Computed values

trigonal La3Sb2Se (#164) was studied in r2SCAN, where its ρ(300 K) equals 35 μΩ·cm.

tetragonal GaAl2P2Sb (#119) was studied in PBEsol (remark: doubtful), where its static dielectric constant equals 13.

Within HSE06, orthorhombic lead tin sulfide (Pb3SnS4) (#38) is found to have a calculated electronic band gap of 1.3 eV.

Within r²SCAN+rVV10, Ag2CdSiO4 (I-42m) is found to have a formation energy from the elements of -1.5 eV/atom.

Within HSE06, SrTeF6 (C2/m) is found to have an incompressibility of 27 GPa.

Within r2SCAN, orthorhombic In2Al2NP3 (#25) (+3% [010] uniaxial strain) is found to have an energy relative to the unstrained structure of 7.259 meV per atom and a tension-positive uniaxial stress of 3.820 GPa.

orthorhombic titanium tungsten boride (TiW3B4) (#25) was studied in LAK (remark: doubtful: it includes the strain energy of another functional's geometry), where its formation energy from the elements equals -0.5 eV/atom.

Ca2CdNSb (P4/mmm) was studied in optB86b-vdW, where its calculated electronic band gap equals 0.0 eV.

Within PET-MAD-S 1.6 (machine-learned potential), hexagonal titanium indium magnesium carbide (Ti4InMgC2) (#187) is found to have a minimum optical phonon frequency ω_min at the Γ point (imaginary modes negative) of 76.94 cm^-1.

tetragonal lanthanum magnesium zinc nitride (La2MgZnN) (#123) was studied in PBEsol+SOC, where its DOS near E_F (about ±0.4 eV) equals 0.695 states/eV per atom.

Within MACE-MPA-0 (machine-learned potential), monoclinic Sr2AlTaO6 (strontium aluminum tantalate) (#12) is found to have a V/N of 12 Å3/atom.

monoclinic CdHgSeTe (#6) was studied in MACE-MPA-0 (machine-learned potential), where its Voigt–Reuss–Hill shear modulus equals 13.29 GPa, its Young's modulus (Voigt–Reuss–Hill average) equals 35.48 GPa, its VRH Poisson's ratio equals 0.335, its longitudinal sound speed in the polycrystalline material equals 2.895 km/s, its transverse wave speed c_T in a polycrystalline solid equals 1.441 km/s and its Θ_D (elastic) equals 149.0 K.

orthorhombic Nb-Pt compound Nb4Pt (#69) was studied in PET-OMAD-S (machine-learned potential), where its incompressibility equals 176 GPa.

Within HSE06, orthorhombic cesium magnesium mercury arsenide (CsMg2Hg2As3) (#47) is found to have a calculated electronic band gap of 0.6 eV.

Within LDA, monoclinic Y2GeCl2 (#12) is found to have a V/N of 24 Å3/atom.

Within PET-OMat-S (machine-learned potential), monoclinic gallium chromium nitride (Ga2CrN3) (#12) is found to have a Θ_D (elastic) of 707.6 K.